Simulation summary

We ran HSE06-D3(BJ)//r2SCAN+rVV10 on the reaction SiCl4 → SiCl3* + Cl* on clean silicon (100) surface with p(2×2) ordering of buckled dimers (lateral cell area: 1.18 nm²) (remark: not checked against measurements; the path was followed in a higher electronic state) and found that its ΔE, separated reactants → adsorbed products is -2.62 eV. We ran rev-vdW-DF2 on the reaction SiCl3I* → SiCl2I* + Cl* on Si-terminated TiSi(210) (axes b < c < a) (remark: not checked against measurements) and found that its reaction energy E_rxn, non-interacting separate adsorbates is -1.80 eV. We ran rev-vdW-DF2 on the surface reaction CNH₂_ads → NH₂_ads + C_ads at the Si-terminated (101̄2) surface of TaSi₂ (remark: not checked against measurements; the surface itself rearranges) and found that its reaction energy E_rxn, non-interacting separate adsorbates is -0.48 eV. When the *Si(CH₃)(OC(CF₃)(CHC(CF₃)(O))) → *SiOC(CF₃)(CHC(CF₃)(O)) + *CH₃ step on ruthenium (0001) is calculated with r2SCAN+rVV10//rev-vdW-DF2 (remark: not checked against measurements), the reaction energy E_rxn, non-interacting separate adsorbates is 0.26 eV. When the reaction Ir(CH2CHCHCH2)(Cp)* + O* → Ir(cyclo[CCHCHCHCH])(CH2CHCHCH2)* + OH* on Ir(211) is calculated with rev-vdW-DF2 (remark: this method puts whole depositions too far uphill), the reaction energy E_rxn, non-interacting separate adsorbates is -1.57 eV. When the etch step (*F)3(*O)2(*OH)HfF → the surface without it + HfF4(g) (HfF4 leaving; once the site has reacted with 4 HF) on bare monoclinic HfO2(001) (1.06 nm² cell) is calculated with r2SCAN+rVV10 (remark: not checked against measurements; it's only for a move to another site; the surface is metastable, as it has a lower form), the reaction energy excluding product desorption is 1.01 eV. When the reaction Ti(NH2)CpCl* → TiCp(NH)Cl* + H* on N/Ti-terminated TiN(100) is calculated with r2SCAN+rVV10//rev-vdW-DF2 (remark: this method puts whole depositions too far uphill), the reaction energy E_rxn, non-interacting separate adsorbates is 0.36 eV. We ran r2SCAN+rVV10 on the etch step F(g) → F (on the site's own Si), with the surface's Ge-Si (the named bond) parted (the first reaction of F• near the Si-Ge back bond of (*Ge)2SiF2; once the site has reacted with 1 F2) on Si₀.₅Ge₀.₅(100)-(2×1), with one F on each dimer atom (reactant-state bonds at one Si centre: r(Si–F) = 1.58/1.59 Å, r(Si–Ge) = 2.37/2.37 Å, cell area = 1.22 nm²) (remark: not checked against measurements; a structure isn't fully relaxed; its electronic state is in doubt; one random arrangement of the alloy) and found that its reaction energy referenced to the separated reactants is -4.18 eV. When the reaction CH2CC* + O* → CHCC* + OH* on Mo(110) is calculated with optB88-vdW//rev-vdW-DF2 (remark: not checked against measurements), the reaction energy E_rxn, non-interacting separate adsorbates is 0.78 eV. When C₂H₅(ads) → C₂H₄(ads) + H(ads) on Si-terminated NiSi₂(111) is calculated with r2SCAN+rVV10//rev-vdW-DF2 (remark: not checked against measurements), the reaction energy E_rxn, non-interacting separate adsorbates is 0.53 eV. When the reaction cyclo[CH2CH2CH2CH2CH]* → cyclo[CH2CH2CH2CHCH]* + H* on N-terminated ε-TaN(10-11) is calculated with RPBE//rev-vdW-DF2 (remark: not checked against measurements), the reaction energy E_rxn, non-interacting separate adsorbates is -0.55 eV. We ran RPBE//rev-vdW-DF2 on CCOH* → CCO* + H* on Rh(211) (remark: not checked against measurements) and found that its reaction energy E_rxn, non-interacting separate adsorbates is -0.16 eV. We ran rev-vdW-DF2//r2SCAN+rVV10 on the reaction CF3C2H4SH → C3H4F3S* + H* (by S-H scission) on clean W(110) (lateral cell area: 1.13 nm²) (remark: not checked against measurements) and found that its ΔE, separated reactants → adsorbed products is -3.14 eV. We ran r2SCAN+rVV10//rev-vdW-DF2 on *SiHCl₂ → *SiCl₂ + *H on t-WSi₂(112) (tetragonal phase, Si-terminated) (remark: not checked against measurements) and found that its reaction energy E_rxn, non-interacting separate adsorbates is -0.42 eV. When the reaction acac* → CH₃CCHC(CH₃)O* + O* on Co/Si-terminated CoSi(100) (acac: acetylacetonate) is calculated with r2SCAN+rVV10//rev-vdW-DF2 (remark: not checked against measurements; the slab's lower magnetic state isn't used), the reaction energy E_rxn, non-interacting separate adsorbates is -0.11 eV. When the reaction NH3* → NH2* + H* on Pt(111) is calculated with optB88-vdW//rev-vdW-DF2 (remark: not checked against measurements), the reaction energy E_rxn, non-interacting separate adsorbates is 0.65 eV. When the reaction Si-O + HF → Si-F + H-O of one molecule with one Si-O bond in porous organosilicate glass (SiCOH) with a CH3:Si ratio of 2:3 (Si₂₇C₁₈O₄₅H₅₄ model) (for one representative 1.62 Å Si–O bond, attacked Si coordinated by 3 O and 1 C, leaving O by 2 Si, Si–O–Si angle 139°) is calculated with rev-vdW-DF2 on r2SCAN+rVV10 geometries (remark: the same calculation in r2SCAN+rVV10 missed its lab check on reaction energies; the glass is a bond-switching model), the overall reaction energy from the free gas molecule and guest-free glass to the product (negative if downhill) is -0.25 eV. We ran RPBE//rev-vdW-DF2 on the surface reaction SiHN(CH₃)₂_ads → N(CH₃)₂_ads + SiH_ads at the Ni/Si-terminated (111) surface of NiSi (remark: not checked against measurements) and found that its reaction energy E_rxn, non-interacting separate adsorbates is -0.66 eV. When the reaction SiFI3* → SiFI2* + I* on Si-terminated tetragonal MoSi2(112) is calculated with RPBE//rev-vdW-DF2 (remark: not checked against measurements; an adsorbate has partly split), the reaction energy E_rxn, non-interacting separate adsorbates is -0.53 eV. We ran optB88-vdW//r2SCAN+rVV10 on the reaction EtSH → SEt* + H* (by S-H scission, opening one of the surface's Si-N bonds; EtSH = ethanethiol) on amorphous Si3N4 with 4.3 NH2 and 4.3 NH per nm² (1.16 nm² cell) (remark: not checked against measurements; its edge-sharing tetrahedra may be unusually reactive; one patch of a glass that a learned potential made; the slab has a lower form) and found that its ΔE, separated reactants → adsorbed products is -0.61 eV. We ran RPBE//rev-vdW-DF2 on the surface reaction C₂H₅_ads → CH₃_ads + CH₂_ads at the Hf/N-terminated (100) surface of HfN (remark: not checked against measurements; the program warned about an electronic state) and found that its reaction energy E_rxn, non-interacting separate adsorbates is 0.34 eV. We ran rev-vdW-DF2//r2SCAN+rVV10 on the reaction H* + H* → H2(g) (recombinative desorption) at neighbouring atoms of two dimers in one row (Ge-H and Ge-H) on H-terminated Ge(001)-(2×1) with a single B atom as the dimer partner of the first atom (H-free B, 2.56 nm² cell) (remark: not checked against measurements) and found that its reaction energy including product desorption is 1.04 eV, its surface reaction energy excluding product desorption is 0.98 eV and its E_des of the gaseous product is 0.05 eV. When the reaction CH2C* → CH2* + C* on Si-terminated HfSi(210) (axes b < c < a) is calculated with optB88-vdW//rev-vdW-DF2 (remark: not checked against measurements; the surface itself rearranges), the reaction energy E_rxn, non-interacting separate adsorbates is 0.76 eV. We ran HSE06-D3(BJ)//r2SCAN+rVV10 on the reaction O-H* + GeCl4 → O-GeCl3* + HCl on OH-terminated amorphous SiO₂ (4.1 OH nm⁻²) (lateral cell area: 1.45 nm²) (remark: not checked against measurements; one patch of a glass that a learned potential made; the slab has a lower form) and found that its ΔE, separated reactants → adsorbed products is -0.25 eV, its E(separated products) − E(separated reactants) is 0.11 eV and its product desorption energy is 0.36 eV.